First-principles data

optB88-vdW run on ordered Hf0.5Zr0.5O2 [I41/a, no. 88] (remark: doubtful: it includes the strain energy of another functional's geometry) finished: energy of mixing ΔE_mix (reference states: HfO2 and ZrO2, both in space group P42/nmc) = 1.537 meV/atom